Calculated properties

According to r²SCAN-L, Sb₂AsS₂ (space group C2/m) (remark: doubtful: it includes the strain energy of another functional's geometry) has a formation energy of -0.22 eV/atom.
At the r²SCAN+rVV10+SOC level, In₄AlP₂Sb₃ (space group Cm) (remark: doubtful: it includes the strain energy of another functional's geometry) shows a formation energy of -0.25 eV/atom.
According to GGA-PBEsol, NaHg₂GaO₄ (space group I-42m) has a formation energy of -1.07 eV/atom.
At the GGA-PBEsol level, CaHe2ZrF6 (space group Fm-3m) shows a formation energy of -3.07 eV/atom.
According to HSE, Sr₂Hg₄In₂BiSb (space group Cm) (remark: doubtful: it includes the strain energy of another functional's geometry) has a formation energy of -0.41 eV/atom.
At the r²SCAN level, Nb₂SbO₇F (space group Cmmm) shows a formation energy of -2.59 eV/atom.
At the rev-vdW-DF2 level, W₄S₄TeSe₃ (space group Cm) shows a formation energy of -0.67 eV/atom.
At the r²SCAN level, SrCa3Zn4O8 (space group Pm) shows a formation energy of -2.39 eV/atom.
At the MACE-MPA-0 (machine-learned potential) level, In5Sn6 (space group C2/m) (remark: doubtful: it relaxed to a cell whose proportions differ from the given one's by over 8%) shows a formation energy of 0.05 eV/atom.
According to r²SCAN, Cs₄Ta₃BiO₁₂ (space group Im-3m) has a formation energy of -2.26 eV/atom.
According to GGA-PBEsol, Cs₂NbCl₄I₂ (space group I4/mmm) has a formation energy of -1.54 eV/atom.
According to r²SCAN+rVV10, an ultrathin sheet of InGaSTe (space group P-3m1) (layer number N = 1) (remark: doubtful: it includes the strain energy of another functional's geometry) has a formation energy of -0.41 eV/atom.
According to PET-OMat-S (machine-learned potential), Cs₂K₃CuBi₂ (space group R3m) has a formation energy of -0.30 eV/atom.
According to r²SCAN, Y₃Pd₂Sn₃ (space group P-62m) has a formation energy of -0.89 eV/atom.
At the GGA-PBEsol level, In₆GaAs₂PSb₄ (space group Cm) shows a formation energy of -0.10 eV/atom.
At the r²SCAN+SOC level, Y₄Zn₃Ga (space group R-3m) (remark: doubtful: it includes the strain energy of another functional's geometry) shows a formation energy of -0.48 eV/atom.
According to r²SCAN+rVV10, Sr2SnS3 (space group C2/c) has a formation energy of -1.85 eV/atom.
According to MS1, NpAsS (space group P4/nmm) (remark: doubtful: it includes the strain energy of another functional's geometry) has a formation energy of -0.90 eV/atom.
According to optB86b-vdW, Al₅P₂As₂Sb (space group Cm) (remark: doubtful: it includes the strain energy of another functional's geometry) has a formation energy of -0.46 eV/atom.
According to GGA-PBEsol, Hf₂Al (space group I4/mcm) has a formation energy of -0.26 eV/atom.
At the GGA-PBEsol level, LaSc2Rh9 (space group C2/m) shows a formation energy of -0.49 eV/atom.
According to r²SCAN+SOC, NbIr₃ (space group P6₃/mmc) has a formation energy of -0.67 eV/atom.
At the MS2 level, Nb₂MoWSe₈ (space group Pm) (remark: doubtful: it includes the strain energy of another functional's geometry) shows a formation energy of -0.73 eV/atom.
At the rev-vdW-DF2 level, ordered Al₀.₂₅In₀.₇₅Se (space group Cm) shows a formation energy of -0.54 eV/atom.
At the PET-OMat-S (machine-learned potential) level, In₆Al₂N₄AsP₃ (space group Cm) shows a formation energy of -0.09 eV/atom.
At the r²SCAN level, La2Zn7Ag (space group Amm2) shows a formation energy of -0.33 eV/atom.
According to GGA-PBEsol, CuAg₃Hg₂Si₂Se₄Te₄ (space group C2) has a formation energy of -0.14 eV/atom.
At the TM level, MgCu₃S₂Te₂ (space group C2) (remark: doubtful: it includes the strain energy of another functional's geometry) shows a formation energy of -0.26 eV/atom.
According to SG4, Ca₆SSe₃Te₂ (space group C2/m) has a formation energy of -1.84 eV/atom.
According to DFT-LDA, Zr₄Sn₂CN (space group P-3m1) (remark: doubtful: it includes the strain energy of another functional's geometry) has a formation energy of -1.14 eV/atom.
At the GGA-PBEsol level, ScAuAg (space group P4/mmm) shows a formation energy of -0.61 eV/atom.
According to r²SCAN+rVV10, NbMo₃S₄Se₄ (space group P-6m2) (remark: doubtful: it includes the strain energy of another functional's geometry) has a formation energy of -0.93 eV/atom.